DFT results

Task: estimate the LDA result for Hg$_{2}$Cd$_{2}$SeTe$_{3}$ (space group Pmm2).
Answer: formation energy -0.27 eV per atom

Task: estimate the r2SCAN result for LaScS2 (space group P4/mmm).
Answer: formation energy -2.12 eV per atom

Q: What does vdW-DF give for BiIrTi$_{6}$ (space group Pm$\bar{3}$) (remark: doubtful: it includes the strain energy of another functional's geometry)?
A: The formation energy is -0.27 eV per atom.

Q: What does PBEsol give for Zn2GeSiSb3As (space group P1)?
A: The formation energy is 0.01 eV per atom.

Task: estimate the LDA result for GaIn$_{2}$NSb$_{2}$ (space group P3m1).
Answer: formation energy 0.11 eV per atom

Task: estimate the PBEsol result for KHBr2 (space group C2/c).
Answer: formation energy -1.11 eV per atom

Task: estimate the PBEsol result for SnGe$_{2}$Te$_{3}$ (space group Cm).
Answer: formation energy -0.15 eV per atom

Task: estimate the SevenNet-l3i5+D3(BJ) (machine-learned potential) result for AuLiO$_{2}$ (space group C2/m).
Answer: formation energy -0.85 eV per atom

Task: estimate the MS2 result for GaLiCs$_{2}$F$_{6}$ (space group Fm$\bar{3}$m) (remark: doubtful: it includes the strain energy of another functional's geometry).
Answer: formation energy -2.71 eV per atom

Q: What does AM05 give for NbTa$_{3}$N$_{4}$ (space group Pmm2) (remark: doubtful: it includes the strain energy of another functional's geometry)?
A: The formation energy is -1.24 eV per atom.

Task: estimate the LDA result for In4N3Sb (space group Pm).
Answer: formation energy 0.08 eV per atom

Task: estimate the BEEF-vdW result for Ta3WAs4 (space group C2).
Answer: formation energy -0.30 eV per atom

Task: estimate the r2SCAN result for AlRu$_{2}$Nb (space group Fm$\bar{3}$m).
Answer: formation energy -0.75 eV per atom

Q: What does rVV10 give for TaSnTiSe$_{6}$ (space group P3m1)?
A: The formation energy is -0.66 eV per atom.

Q: What does SevenNet-l3i5 (machine-learned potential) give for RuLiF$_{6}$ (space group R$\bar{3}$)?
A: The formation energy is -2.12 eV per atom.

Task: estimate the PBEsol result for Ga$_{2}$ZnGeN$_{4}$ (space group Pm).
Answer: formation energy -0.40 eV per atom

Q: What does r2SCAN+rVV10 give for Bi$_{2}$CaS$_{4}$ (space group R$\bar{3}$m)?
A: The formation energy is -1.06 eV per atom.

Task: estimate the PBEsol result for Zn$_{6}$SeS$_{5}$ (space group P$\bar{6}$2m).
Answer: formation energy -0.51 eV per atom

Task: estimate the LDA result for VCr2Co6Al3 (space group Immm) (remark: doubtful: it includes the strain energy of another functional's geometry).
Answer: formation energy -0.30 eV per atom

Task: estimate the PBEsol result for WNb$_{2}$Si$_{6}$ (space group C222).
Answer: formation energy -0.57 eV per atom

Task: estimate the r2SCAN result for SnGeTe$_{4}$ (space group P$\bar{4}$2c) (remark: doubtful: it relaxed to a cell whose proportions differ from the given one's by over 8%).
Answer: formation energy -0.09 eV per atom

Task: estimate the MS-B86bl result for Sb$_{2}$GaN$_{2}$As (space group P3m1).
Answer: formation energy 0.47 eV per atom

Q: What does RPA@r2SCAN give for PdNiCa$_{2}$ (space group Fm$\bar{3}$m)?
A: The formation energy is -0.24 eV per atom.

Q: What does HSE06 give for Zn$_{3}$HfAl$_{2}$ (space group P4/mmm) (remark: doubtful: it includes the strain energy of another functional's geometry)?
A: The formation energy is -0.03 eV per atom.

Q: What does PBEsol give for SnZnCu$_{2}$Se$_{2}$S$_{2}$ (space group Cmm2)?
A: The formation energy is -0.42 eV per atom.

Q: What does PBEsol give for InMgSrBa (space group F$\bar{4}$3m)?
A: The formation energy is -0.27 eV per atom.

Q: What does RPA@r2SCAN give for Sc$_{2}$O (space group P$\bar{3}$m1)?
A: The formation energy is -2.05 eV per atom.

Q: What does AM05 give for Sr<sub>2</sub>CuCoSi<sub>2</sub> (space group P-4m2, No. 115) (remark: doubtful: it includes the strain energy of another functional's geometry)?
A: The formation energy is -0.34 eV per atom.

Q: What does r2SCAN give for Nb$_{4}$Ta$_{2}$C$_{3}$ (space group P$\bar{3}$m1)?
A: The formation energy is -0.66 eV per atom.

Q: What does PBEsol+D3(BJ) give for HgCdS$_{2}$ (space group Cm) (remark: doubtful: it includes the strain energy of another functional's geometry)?
A: The formation energy is -0.45 eV per atom.

Task: estimate the PBEsol result for Ga$_{3}$In$_{2}$Sb$_{2}$As$_{3}$ (space group Imm2).
Answer: formation energy -0.16 eV per atom

Q: What does PET-OMat-S (machine-learned potential) give for Mg$_{3}$BeSTe$_{3}$ (space group R3m)?
A: The formation energy is -0.82 eV per atom.